Simulation summary

compound, symmetry, method, result
GeSi, "P-6m2, hexagonal", DFT-r2SCAN, mean Ge on-site force constant 198 N/m; mean Si on-site force constant 209 N/m
Gd3MoO7, "P212121, orthorhombic", r2SCAN+U, mean Gd on-site force constant 206 N/m; mean Mo on-site force constant 523 N/m; mean O on-site force constant 181 N/m
MgGeP2, I-42d, DFT-r2SCAN, mean Mg on-site force constant 103 N/m; mean Ge on-site force constant 210 N/m; mean P on-site force constant 173 N/m
strontium zirconium selenide (SrZrSe3), "Pnma, orthorhombic", r2SCAN+rVV10, mean Sr on-site force constant 57 N/m; mean Zr on-site force constant 144 N/m; mean Se on-site force constant 101 N/m
Cu2SiS3, "Cmc21, orthorhombic", DFT-r2SCAN, mean Cu on-site force constant 67 N/m; mean Si on-site force constant 266 N/m; mean S on-site force constant 179 N/m
BaGdCuSe3, "Cmcm, orthorhombic", r2SCAN+rVV10, mean Ba on-site force constant 65 N/m; mean Gd on-site force constant 125 N/m; mean Cu on-site force constant 54 N/m; mean Se on-site force constant 100 N/m
Li3Sr2TaN4, "Pnnm, orthorhombic", DFT-r2SCAN, mean Li on-site force constant 75 N/m; mean Sr on-site force constant 109 N/m; mean Ta on-site force constant 645 N/m; mean N on-site force constant 195 N/m
Li2Ga2GeS6, "Fdd2, orthorhombic", DFT-r2SCAN, mean Li on-site force constant 20 N/m; mean Ga on-site force constant 201 N/m; mean Ge on-site force constant 267 N/m; mean S on-site force constant 145 N/m
Na2BSO4F3, P-1, DFT-r2SCAN, mean Na on-site force constant 49 N/m; mean B on-site force constant 573 N/m; mean S on-site force constant 1282 N/m; mean O on-site force constant 391 N/m; mean F on-site force constant 226 N/m
Sr3LaP3, "P213, cubic", r2SCAN+rVV10, mean Sr on-site force constant 78 N/m; mean La on-site force constant 99 N/m; mean P on-site force constant 85 N/m
tolbachite (CuCl2), C2/m, r2SCAN+rVV10, mean Cu on-site force constant 130 N/m; mean Cl on-site force constant 90 N/m
AgMgNiF6, "C2/c, monoclinic", r2SCAN+U, mean Ag on-site force constant 181 N/m; mean Mg on-site force constant 192 N/m; mean Ni on-site force constant 259 N/m; mean F on-site force constant 112 N/m
Cu2InAlSeS3, P1, DFT-r2SCAN, mean Cu on-site force constant 57 N/m; mean In on-site force constant 154 N/m; mean Al on-site force constant 186 N/m; mean Se on-site force constant 147 N/m; mean S on-site force constant 155 N/m
Sm2SnS5, "Pbam, orthorhombic", DFT-r2SCAN, mean Sm on-site force constant 122 N/m; mean Sn on-site force constant 161 N/m; mean S on-site force constant 113 N/m
L12 Cu3Au, -, DFT-r2SCAN, mean Cu on-site force constant 96 N/m; mean Au on-site force constant 162 N/m
GdCu4Ag, "F-43m, cubic", DFT-r2SCAN, mean Gd on-site force constant 129 N/m; mean Cu on-site force constant 98 N/m; mean Ag on-site force constant 64 N/m
NaNbO2, "P63/mmc, hexagonal", DFT-r2SCAN, mean Na on-site force constant 87 N/m; mean Nb on-site force constant 504 N/m; mean O on-site force constant 213 N/m
Mg2HfZrN4, "P2/m, monoclinic", DFT-r2SCAN, mean Mg on-site force constant 125 N/m; mean Hf on-site force constant 316 N/m; mean Zr on-site force constant 317 N/m; mean N on-site force constant 213 N/m
MnFe7, "I4/mmm, tetragonal", DFT-r2SCAN, mean Mn on-site force constant 149 N/m; mean Fe on-site force constant 144 N/m
V3S4, P63/m, DFT-r2SCAN, mean V on-site force constant 152 N/m; mean S on-site force constant 162 N/m
MgZn2WO6, "R3, rhombohedral", DFT-r2SCAN, mean Mg on-site force constant 153 N/m; mean Zn on-site force constant 159 N/m; mean W on-site force constant 624 N/m; mean O on-site force constant 228 N/m
CuAl5Se8, "P-42m, tetragonal", DFT-r2SCAN, mean Cu on-site force constant 59 N/m; mean Al on-site force constant 167 N/m; mean Se on-site force constant 138 N/m
Nd4O4Se3, "Amm2, orthorhombic", DFT-r2SCAN, mean Nd on-site force constant 198 N/m; mean O on-site force constant 157 N/m; mean Se on-site force constant 87 N/m
La3(TeO6)(BO3), "P63, hexagonal", DFT-r2SCAN, mean La on-site force constant 192 N/m; mean B on-site force constant 625 N/m; mean Te on-site force constant 727 N/m; mean O on-site force constant 229 N/m
AgInW2O8, P2/c, DFT-r2SCAN, mean Ag on-site force constant 55 N/m; mean In on-site force constant 245 N/m; mean W on-site force constant 741 N/m; mean O on-site force constant 254 N/m
Mn2FeGe5, "P-4n2, tetragonal", DFT-r2SCAN, mean Mn on-site force constant 173 N/m; mean Fe on-site force constant 152 N/m; mean Ge on-site force constant 127 N/m
Fe3B2, P4/mbm, DFT-r2SCAN, mean Fe on-site force constant 222 N/m; mean B on-site force constant 188 N/m
Li-natrolite (Li2Al2Si3O10·2H2O), -, DFT-r2SCAN, mean Li on-site force constant 38 N/m; mean Al on-site force constant 488 N/m; mean H on-site force constant 279 N/m; mean Si on-site force constant 785 N/m; mean O on-site force constant 396 N/m
Pd2GeO6, "C2/m, monoclinic", r2SCAN+rVV10, mean Pd on-site force constant 647 N/m; mean Ge on-site force constant 364 N/m; mean O on-site force constant 258 N/m
ZnIn2Te2Se2, "C2, monoclinic", r2SCAN+rVV10, mean Zn on-site force constant 84 N/m; mean In on-site force constant 128 N/m; mean Te on-site force constant 111 N/m; mean Se on-site force constant 108 N/m
YNiSi, Pnma, DFT-r2SCAN, mean Y on-site force constant 133 N/m; mean Ni on-site force constant 84 N/m; mean Si on-site force constant 130 N/m
NaO2, Pnnm, DFT-r2SCAN, mean Na on-site force constant 55 N/m; mean O on-site force constant 259 N/m